First-principles data

Ru3YSi2 (0001) surface (space group P6/mmm, #191), top layer 3 Ru, then YSi2 and, on the other side, top layer YSi2, then 3 Ru by r²SCAN => mean surface energy 2.61 J/m², mean tensile surface stress averaged over directions 1.8 N/m